1. a free-standing (001) film of 6 cation layers cut from polar orthorhombic (Pca21) HfO2, polar axis c, 1×2 cell, with 1 × (F⁻ added on the positive face and O replaced by F on the negative face) per 52 Å² cell: HSE06 on r2SCAN+rVV10 geometries (remark: not checked against measurements; the k-mesh can miss a band edge) ionization energy I at the face with positive polarization charge 8.49 eV, E_vac − E_VBM at the negative polar surface 8.71 eV, depth of the conduction band minimum below the vacuum level of the positive polar face 3.55 eV, E_ea (negatively polarised face) 3.77 eV, theoretical electronic band gap (counting any surface states) 4.94 eV
2. freestanding ZrO₂ membrane with (101) faces and 5 cation layers, derived from the tetragonal P42/nmc polymorph, Miller indices referred to a 3.6 × 3.6 × 5.2 Å cell, 1 HCl adsorbed per 45 Å² surface cell on each side: r2SCAN+rVV10 (remark: not checked against measurements; sensitive to the arrangement of H; the k-mesh can miss a band edge) ionization energy averaged over both surfaces 7.66 eV, mean of the top- and bottom-surface EAs 3.41 eV, theoretical electronic band gap (counting any surface states) 4.25 eV